DFT results

Q: What does RPBE//rev-vdW-DF2 give for scission of chemisorbed Rh(CO) into adsorbed Rh and adsorbed CO on Al/Rh-terminated RhAl(110)?
A: The ETS − EIS, with the adsorbed reactant as initial state is 0.56 eV.

Q: What does r2SCAN ΔSCF give for a hydroxyl's O at an O vacancy holding two H (charge +2) in amorphous InGaZnO4 of low density (5.53 g/cm³) (remark: a learned potential made the glass; some sites include a lasting rearrangement of the glass)?
A: The 1σ spread of the O 1s core-level binding-energy shift over 8 sites is 0.39 eV.

Q: What does ωB97M-V//ωB97X-D3(BJ) give for gaseous Sb(NH2) (name: amidoantimony) (remark: a ground state's spin is unsure)?
A: The ΔE for cation relaxation from the neutral equilibrium structure is -0.27 eV and the anion relaxation energy (E_relaxed − E_neutral geometry) is -0.05 eV.

Q: What does HSE06 on r2SCAN+rVV10 geometries give for a 180° ferroelectric domain wall lying in the (11-20) plane of wurtzite Al0.750Yb0.250N (armchair inversion domain boundary, single random configuration of 240 sites) (remark: not checked against measurements)?
A: The EDW is 248 mJ/m² and the mean barrier for sideways motion of the flat domain wall by one step is 190 mJ/m².

Q: What does r2SCAN+rVV10 give for Cu_{i} in InSb-I?
A: The Bader charge of the Cu atom in charge state +1 is 0.08 e.

Q: What does transition-state theory on optB88-vdW//r2SCAN+rVV10 give for the reaction O-H* + Hf(OtBu)4 → O-Hf(OtBu)3* + tBuOH (Hf(OtBu)4 = tetrakis(tert-butoxo)hafnium) at a full inhibitor layer of acetic acid (bound by AcOH + OH* → C2H3O2* + H2O; 6.7 per nm²), less one molecule per cell, on amorphous HfO2 with 6.7 OH per nm² (1.19 nm² cell, gas at 10 Pa) (remark: not checked against measurements; a higher saddle may lie on the way; a surface atom is drawn up, over an unknown barrier; an unconfirmed saddle; crowded by its periodic images; one patch of a glass that a learned potential made; with estimated vibrations)?
A: The log₁₀ of the net reaction rate per surface site (s⁻¹) at 150 °C, side reactions ignored is -3.8, the log₁₀ of the net reaction rate per surface site (s⁻¹) at 250 °C, side reactions ignored is -4.1 and the log₁₀ of the net reaction rate per surface site (s⁻¹) at 350 °C, side reactions ignored is -4.3.

Q: What does RPBE give for Ni at the Rh(111)/β-Si3N4(0001) coincidence interface (1.56 nm² of interface per solute atom, surface cell ratio 25:3, relative rotation 30°, residual Si3N4 strain 2% / 2%) (remark: the same calculation in r2SCAN missed its lab check; an idealized interface, with no sites tried inside the Si3N4)?
A: The Rice-Wang change in work of separation per solute atom, solute on the Rh fracture surface (negative if embrittling) is 0.20 eV.

Q: What does HSE06 hybrid DFT give for Ti_{W} in 2H-WS2 [No. 194] (remark: less sure for a partly filled d or f shell; this method missed its lab check)?
A: The E(−/0) - E_VBM is 0.24 eV, the E_CBM - E(−/0) is 1.35 eV, the E(2−/−) - E_VBM is 0.81 eV and the E_CBM - E(2−/−) is 0.78 eV.

Q: What does r2SCAN meta-GGA give for the pure-edge Lomer dislocation with b = a/2⟨110⟩ in GaAs [No. 216] (Burgers vector 1/2⟨110⟩, line along ⟨110⟩, glide plane (001), core structure: 5/7 ring, dipole array with cores 20 Å apart) (remark: not checked against measurements; the crystal between the cell's cores is strongly sheared)?
A: The most acute bond angle at the arsenic core is 93 degrees, the max. bond angle, As dislocation core is 127 degrees, the minimum Voronoi atomic volume deviation from the bulk value in the As dislocation core is -10.4 % and the maximum change in atomic Voronoi volume relative to bulk at the As core is 18.9 %.

Task: estimate the rev-vdW-DF2 result for the elementary step CHCC* + * → CH* + C2* on tetragonal MoSi2(112) with Si termination (remark: the surface itself rearranges; a much lower path may exist).
Answer: breaking C–C bond length in the transition state 2.09 Å, imaginary frequency of the transition state (magnitude, rigid slab) 392 1/cm, transition-state net Bader charge of the adsorbate -3.41 e and E_ZPE(TS) − E_ZPE(IS) -0.08 eV

Task: estimate the ωB97M-V//ωB97X-D3(BJ) result for gaseous Ge(dmamp)2 (name: bis(1-dimethylamino-2-methyl-2-propoxo)germanium).
Answer: Ge 4p character of the vertically ionized orbital 24 %, Ge 4s character of the vertically ionized orbital 22 %, N 2p character of the vertically ionized orbital 19 %, O 2p character of the vertically ionized orbital 17 %, C 2p character of the vertically ionized orbital 8 % and H 1s character of the vertically ionized orbital 5 %

Task: estimate the DFT-LDA result for ZrO2 (polar orthorhombic, No. 29) doped with Y and Nb on 6.25% and 6.25% of the cation sites respectively (zero stress, single Zr28Y2Nb2O64 SQS, single domain, axis 1 ∥ long axis, axis 3 ∥ P (fluorite reference)) (remark: not checked against measurements).
Answer: d33 piezoelectric coefficient -3.7 pm/V, d31 piezoelectric coefficient -1.0 pm/V, d32 piezoelectric coefficient -2.8 pm/V, d15 piezoelectric coefficient -2.0 pm/V, d24 piezoelectric coefficient 9.8 pm/V and d33,f (clamped film, along c) -5.03 pm/V

Q: What does B2GP-PLYP-D3(BJ)//ωB97X-D3(BJ) give for the gas-phase ion-pair formation e⁻ + V(O)H3 → VH3⁺ (rearranged) + O⁻ + e⁻ (remark: not checked against measurements)?
A: The thermodynamic energy threshold E_thr at 0 K is 12.16 eV.

Q: What does PBE0-D3(BJ)//ωB97X-D3(BJ) give for the gas-phase dissociative electron attachment e⁻ + OsH3 → OsH2 + H⁻ (remark: not checked against measurements)?
A: The thermodynamic energy threshold E_thr at 0 K is 2.33 eV.

Task: estimate the transition-state theory on rev-vdW-DF2//r2SCAN+rVV10 result for the reaction O-H* + Mo(NtBu)2(NMe2)2 → O-Mo(NtBu)(NHtBu)(NMe2)2* (Mo(NtBu)2(NMe2)2 = bis(tert-butylimido)bis(dimethylamido)molybdenum) on methyl-functionalized amorphous SiO2 (model of SiOCH) with 2.8 Si-CH3/nm² and 1.4 OH/nm² (in-plane cell area 1.45 nm², pressure of the gas 10 Pa) (remark: this method missed its lab check on sticking probabilities; one patch of a glass that a learned potential made; the slab may have a lower form; with estimated vibrations).
Answer: log10 of the first-order rate constant for reaction of the adsorbed species, in s⁻¹, at 250 °C 8.7

Q: What does ωB97M-V/C-PCM//B3LYP-D4 give for the aqueous cleavage of the Si-O bond of Si(OH)3-OSiH3 (a cluster model of SiO2) by H2SO4 (3 further explicit waters, etchant at 1 mol/L, its parts already together, associative path) (remark: this method missed its lab check)?
A: The ΔG(separated reactants → reactant complex) at 25 °C is 7.5 kJ mol⁻¹, the ΔG(separated reactants → intermediate adduct) at 25 °C is 61.5 kJ mol⁻¹, the Gibbs free energy of TS2 (Si–O bond cleavage) relative to the separated reactants at 25 °C is 65.0 kJ mol⁻¹ and the Gibbs free energy of the product complex relative to the separated reactants at 25 °C is 32.5 kJ mol⁻¹.